Calculated properties

rhombohedral Co2Se3 (0001) surface (No. 167), 7.7 Å thick layer by DFT (r2SCAN) → ionization energy 5.66 eV
Au8Cu2Mn, thin film exposing the (110) face, film thickness ~8 Å, plane indexed on the ordered lattice, Pd replacing the outermost Au atoms by DFT (PBEsol) → mean distance to the nearest neighbour 2.626 Å, height between the outermost atoms 6.885 Å, distance from a replaced site to the nearest atom of the rest of the film 2.526 Å
tetragonal Al3AuLa2Zn4 (No. 115) by BEEF-vdW → density of states within about 0.4 eV of the Fermi level 0.495 states/eV per atom
orthorhombic Al3CoNi3 (100) surface (No. 44), 5.3 Å thick layer by hybrid DFT (HSE06) (remark: doubtful: it includes the strain energy of another functional's geometry) → surface energy 1.83 J/m2
orthorhombic MgO5V2 (No. 63), Cd_{V} center, doped with 12.5% cadmium by DFT (PBEsol) → lattice constant a 3.600 Å, lattice constant b 9.986 Å, lattice constant c 11.16 Å, mean distance from the doped site to its nearest neighbour 2.102 Å, change in volume per atom -0.950 %
cubic C4CoLiO4 (No. 215), B_{C} center, doped with 6.25% boron by hybrid DFT (HSE06) (remark: doubtful) → calculated widest gap near the Fermi level 2.352 eV
orthorhombic ordered Cd0.5Zn0.5S (110) surface (No. 31), 6.8 Å thick layer by DFT (r2SCAN) → surface energy 0.41 J/m2
akimotoite (MgO3Si), Pd_{Si} center, on 1 of 14 sublattice sites by r²SCAN+D3(BJ) → calculated gap between filled and empty levels 3.250 eV
tetragonal As2Rh2Y (100) surface (No. 129), 8.3 Å thick layer by PET-MAD-S 1.6 (machine-learned potential) → surface energy 0.94 J/m2
monoclinic ordered AtBr2.5Cl0.5 (No. 8) by rVV10 → bulk modulus 18 GPa
rhombohedral Ni2PtSi3 (11-20) surface (No. 160), 3.7 Å thick layer by HSE12 → density of states within about 0.2 eV of the Fermi level 0.409 states/eV per atom
tetragonal As4Ga2SiZn (No. 121) by DFT-LDA → hole mass (harmonic mean over directions) 0.135 m_e, shear modulus (Hill average) 46.66 GPa, Young's modulus (Hill average) 116.3 GPa, elastic constant C11 120.3 GPa, elastic constant C12 53.84 GPa, elastic constant C13 55.16 GPa
rhombohedral Ag13Bi6Mn2O18 (No. 160), short dopant–dopant distance by DFT-LDA → density of states within about 0.4 eV of the Fermi level 0.168 states/eV per atom, spin polarisation near the Fermi level 23.14 %, net spin moment of the cell 4.72 μB, largest spin moment on one atom 2.291 μB
rhombohedral C2TaZr (No. 166), Ti_{Zr} center, on 1 of 8 sublattice sites by DFT (PBEsol) → density of states within about 0.4 eV of the Fermi level 0.272 states/eV per atom
orthorhombic AsCuSe (No. 62), Cu_{i}^0 center, supercell of 24 atoms by r²SCAN+SOC → density of states within about 0.4 eV of the Fermi level 0.148 states/eV per atom
Rh4Ni (I4/mmm), (101) surface, 7.9 Å film by r²SCAN+rVV10 → surface energy 3.00 J/m2
monoclinic Al3As7Ga2In2 (No. 8) by DFT (r2SCAN) → lattice constant a 7.086 Å, lattice constant b 28.71 Å, lattice constant c 4.095 Å
trigonal Ga3PdRh2Sc3 (No. 157), Sc_{Rh}^0 center, 27-atom cell, chemical potentials of the pure elements by DFT (r2SCAN) → formation energy 2.48 eV
Zn2SiGeP3Sb (P1) by DFT (r2SCAN) → bulk modulus 77 GPa
orthorhombic Al6CoCu (No. 47), Cu_{Co}^0 center, supercell of 32 atoms by DFT (r2SCAN) → mean outward shift of the defect site's first shell of neighbours 0.033 Å, largest shift of a host atom 0.059 Å
tetragonal GaNiSc2 (110) surface (No. 123), 4.5 Å thick layer by DFT-LDA → work function 3.77 eV
double perovskite IrLa2NaO6 by DFT (r2SCAN) → largest spin moment on one atom 0.967 μB
Ta2Au (Fmmm), (010) surface, 10.6 Å film by hybrid DFT (HSE06) (remark: doubtful: it includes the strain energy of another functional's geometry) → surface energy 2.32 J/m2
LaRuFeSi2 (I-4m2), (100) surface, 8.2 Å film by DFT (PBEsol) → calculated band gap 0.00 eV